Simulation summary

We ran r2SCAN+rVV10 on a free-standing (-111) slab of monoclinic (P21/c) HfO2 with 3 cation layers (with 4 H2O taken up on each face per 44 Å² cell) (remark: not checked against measurements) and found that its relative energy ΔE taking the bulk m-phase (P21/c) and isolated H2O at 0 K as zero is -180.0 meV per cation.
When a free-standing (001) slab of antipolar orthorhombic (Pbca) Hf0.5Zr0.5O2 with 6 cation layers (indexed on a 10.0 × 5.2 × 5.1 Å cell, Hf and Zr in alternate planes, with 5 H2O taken up on each face per 53 Å² cell) is calculated with LDA on r2SCAN+rVV10 geometries (remark: not checked against measurements), the relative energy ΔE taking the bulk m-phase (P21/c) and isolated H2O at 0 K as zero is -219.4 meV per cation and the total energy of the corresponding bulk phase relative to the bulk m-phase (P21/c) is 27.2 meV per cation.
When a free-standing (110) film of 4 cation layers cut from non-polar orthorhombic (Pbcn) ZrO2 (indexed on a 5.0 × 5.6 × 5.2 Å cell, with 2 H2O taken up on each face per 39 Å² cell) is calculated with PBEsol on r2SCAN+rVV10 geometries (remark: not checked against measurements; the Pbcn crystal isn't quite a minimum; it may have no barrier to the lower form; only metastable), the relative energy ΔE taking the bulk m-phase (P21/c) and isolated H2O at 0 K as zero is 146.2 meV per cation.